Calculated properties

We ran LAK on r2SCAN geometries on an H atom (neighbours In at 1.88 Å (which has 5 O), In at 2.20 Å (5 O); nearest O at 2.76 and 2.79 Å) at an O vacancy holding one H (charge -1; as H on metal; the missing O was bonded to 2 In, 1 Ga and 1 Zn; nearest metals In at 2.0 Å, In at 2.2 Å, Zn at 2.5 Å, Ga at 3.0 Å and Zn at 3.1 Å) in amorphous In-Ga-Zn oxide (In:Ga:Zn = 2:1:3) (remark: such values missed their lab check, which had only other elements; a learned potential made the glass; metals trap two of the electrons, and in HSE06 such forms are almost never as stable as charge +1) and found that its nuclear quadrupole coupling constant C_Q of ²H is 0.048 MHz and its electric field gradient asymmetry parameter is 0.07.
When an H atom (neighbours Zn at 1.70 Å (which has 3 O), Zn at 1.73 Å (3 O), Zn at 2.21 Å (4 O); nearest O at 2.60 and 2.62 Å) at an O vacancy holding one H (charge -1; as H on metal; the missing O was bonded to 1 In, 1 Ga and 2 Zn; nearest metals Ga at 1.7 Å, Zn at 1.9 Å, In at 2.1 Å, Zn at 2.2 Å and Zn at 3.4 Å) in amorphous InGaZnO4 cooled from the melt at 270 K/ps is calculated with r2SCAN (remark: such values missed their lab check, which had only other elements; a learned potential made the glass; metals trap two of the electrons, and in HSE06 such forms are almost never as stable as charge +1), the nuclear quadrupole coupling constant C_Q of ²H is 0.062 MHz and the electric field gradient asymmetry parameter is 0.05.
When an H atom (of a hydroxyl; nearest O at 0.972 and 2.11 Å; its O has Zn at 1.90 Å (which has 4 O), Zn at 2.18 Å (5 O), Zn at 2.30 Å (5 O)) at interstitial H (charge -1; as a hydroxyl; nearest metals Zn at 2.4 Å, Zn at 2.7 Å, Zn at 2.7 Å, In at 2.8 Å and In at 2.9 Å) in amorphous In-Zn oxide (In:Zn = 2:1) is calculated with HSE06 on r2SCAN geometries (remark: such values missed their lab check, which had only other elements; a learned potential made the glass; it may ionize in a larger cell; metals trap two of the electrons, and in HSE06 such forms are almost never as stable as charge +1; includes a lasting rearrangement of the glass), the nuclear quadrupole coupling constant C_Q of ²H is 0.278 MHz and the electric field gradient asymmetry parameter is 0.03.